DFT results

Calculations on crystalline BP (F-43m) containing 3.12 Si_B impurities per hundred B sites (1.3×10²¹ cm⁻³) (neutral dopants arranged periodically, fixed undoped r2SCAN cell, without spin-orbit interaction) with TASK on r2SCAN geometries (remark: not checked against measurements) yield a Fermi level above the conduction band edge (undoped host with as many electrons in jellium) of 0.318 eV.
Calculations on Zn2SnO4 (P4122) with Mo on 6.25% of the Zn sites (1.5×10²¹ cm⁻³) (periodic array of neutral dopants, site beside 6 O, at the undoped r2SCAN lattice, no spin-orbit coupling) with HSE06 on r2SCAN geometries (remark: not checked against measurements) yield a Fermi level above the conduction band edge of 1.390 eV.
With HSE06 on r2SCAN geometries, we obtain for InSb (F-43m) with Se on 3.12% of the Sb sites (4.5×10²⁰ cm⁻³) (periodic array of neutral dopants, at the undoped r2SCAN+rVV10 lattice, no spin-orbit coupling) (remark: not checked against measurements; the sampled k-points may miss some valleys) a Fermi level above the conduction band edge (undoped host with as many electrons in jellium) of 0.973 eV.
With r2SCAN meta-GGA, we obtain for Ta-substituted α-Ga2O3 (R-3c, 1.56% Ta on the Ga site, 6.5×10²⁰ cm⁻³) (neutral-dopant supercell, cell held at the pristine r2SCAN lattice, point symmetry 1 at the site, spin-orbit coupling omitted) (remark: not checked against measurements; another form is close in energy, and other methods may prefer it) a Fermi level above the conduction band edge of 0.869 eV.